Crystal, Space group, Case, Theory, Result
ordered Hf0.25Ti0.75O2, "P2/m, #10", -0.5% biaxial strain parallel to (001), GFN1-xTB (tight binding), hole effective mass (harmonic mean over directions) 0.814 mₑ; strain energy 0.360 meV atom⁻¹; average in-plane stress (tensile positive) -1.162 GPa
ordered SnHf0.5Ti0.5O3, "Amm2, #38", -, HSE, calculated E_g 3.0 eV